defect pyrochlore CsO6W2 by r2SCAN+rVV10 => ħω_p,a 1.01 eV, plasma frequency along the b axis 1.01 eV, Drude plasma frequency for E ∥ c 1.01 eV, maximum plasma frequency over all directions 1.01 eV
orthorhombic F3O3Sb2 (space group Amm2) by r2SCAN+rVV10 => ħω_p,a 2.75 eV, plasma frequency along the b axis 2.16 eV, Drude plasma frequency for E ∥ c 3.63 eV, maximum plasma frequency over all directions 3.63 eV
trigonal Ge2O6Sb (space group P-31m) by r2SCAN+rVV10 => ħω_p,a 2.87 eV, plasma frequency along the b axis 2.87 eV, Drude plasma frequency for E ∥ c 3.63 eV, maximum plasma frequency over all directions 3.63 eV
hexagonal Mg2NTe (space group P63/mmc) by r2SCAN => ħω_p,a 6.91 eV, plasma frequency along the b axis 6.91 eV, Drude plasma frequency for E ∥ c 0.15 eV
Cu2Ag2Sn (space group P4/m) by r2SCAN+rVV10 => ħω_p,a 7.07 eV, plasma frequency along the b axis 7.07 eV, Drude plasma frequency for E ∥ c 6.95 eV, maximum plasma frequency over all directions 7.07 eV
Ge2Se3 (space group R-3m) by r2SCAN+rVV10 => ħω_p,a 4.18 eV, plasma frequency along the b axis 4.18 eV, Drude plasma frequency for E ∥ c 2.78 eV, maximum plasma frequency over all directions 4.18 eV
rhombohedral CaLiO6TiW (space group R3) by r2SCAN+rVV10 => ħω_p,a 3.50 eV, plasma frequency along the b axis 3.50 eV, Drude plasma frequency for E ∥ c 3.71 eV, maximum plasma frequency over all directions 3.71 eV
HfGeSi (space group Cmcm) by r2SCAN+rVV10 => ħω_p,a 4.03 eV, plasma frequency along the b axis 2.17 eV, Drude plasma frequency for E ∥ c 3.88 eV, maximum plasma frequency over all directions 4.03 eV
orthorhombic Ge4S5 (space group Immm) by r2SCAN+rVV10 => ħω_p,a 3.87 eV, plasma frequency along the b axis 4.07 eV, Drude plasma frequency for E ∥ c 3.22 eV, maximum plasma frequency over all directions 4.07 eV
monoclinic Ag4Sn (space group P21/m) by r2SCAN+rVV10 => ħω_p,a 6.08 eV, plasma frequency along the b axis 7.16 eV, Drude plasma frequency for E ∥ c 5.55 eV, maximum plasma frequency over all directions 7.16 eV
trigonal HgSb2 (space group P-3m1) by r2SCAN+rVV10 => ħω_p,a 5.47 eV, plasma frequency along the b axis 5.47 eV, Drude plasma frequency for E ∥ c 6.19 eV, maximum plasma frequency over all directions 6.19 eV
tetragonal In4S5 (space group I4/m) by r2SCAN+rVV10 => ħω_p,a 3.17 eV, plasma frequency along the b axis 3.17 eV, Drude plasma frequency for E ∥ c 5.10 eV, maximum plasma frequency over all directions 5.10 eV
Lu2AsTe (space group R-3m) by r2SCAN+rVV10 => ħω_p,a 4.69 eV, plasma frequency along the b axis 4.69 eV, Drude plasma frequency for E ∥ c 3.24 eV, maximum plasma frequency over all directions 4.69 eV
orthorhombic LiNdSeTe5 (space group Pmmn) by r2SCAN => ħω_p,a 8.58 eV, plasma frequency along the b axis 8.91 eV, Drude plasma frequency for E ∥ c 0.09 eV, mean in-plane plasma energy ħω_p from r²SCAN 8.75 eV
cubic Ba2InO6Pb (space group Fm-3m) by r2SCAN+rVV10 => ħω_p,a 2.26 eV, plasma frequency along the b axis 2.26 eV, Drude plasma frequency for E ∥ c 2.26 eV, maximum plasma frequency over all directions 2.26 eV
cubic LiSb2 (space group Fm-3m) by r2SCAN+rVV10 => ħω_p,a 10.03 eV, plasma frequency along the b axis 10.03 eV, Drude plasma frequency for E ∥ c 10.03 eV, maximum plasma frequency over all directions 10.03 eV
IrGe2 (space group Fm-3m) by r2SCAN+rVV10 => ħω_p,a 6.37 eV, plasma frequency along the b axis 6.37 eV, Drude plasma frequency for E ∥ c 6.37 eV, maximum plasma frequency over all directions 6.37 eV